DFT results

According to r2SCAN, a neutral oxygen interstitial (O(i)) in Pt9CuSn2 [P4/mmm] (simulation box of 24 atoms) has a DOS near E_F (about ±0.4 eV) of 0.663 states/eV per atom.